| Crystal | Symmetry | Case | Method | Result |
|---|---|---|---|---|
| orthorhombic CsPS4Sn | Pnma | 119Sn Mössbauer resonance | r2SCAN+rVV10 | chemical isomer shift of tin relative to SnO2 or CaSnO3 3.84 mm/s; quadrupole splitting ΔE_Q of Sn -0.87 mm/s; electric field gradient V_zz at Sn 10.1 ×10²¹ V/m²; EFG asymmetry parameter η at the Sn site 0.51 |
| orthorhombic GaGe2Sc2 | Immm | - | DFT-r2SCAN | reflectance at 450 nm 52 %; reflectance at 550 nm 52 %; reflectance at 633 nm 56 %; reflectance at 650 nm 55 % |
| Hf4TiRu5 | P4/mmm | - | DFT-r2SCAN | worst-axis resistivity scaling figure of merit ρ_0 × λ 25.8 ×10⁻¹⁶ Ω m² |
| rhombohedral Ir3NpO12Rb2 | R-3m | - | DFT-r2SCAN | nearest-neighbour Ir–O distance 1.90 Å; nearest-neighbour Np–O distance 2.06 Å; nearest-neighbour Rb–O distance 3.12 Å |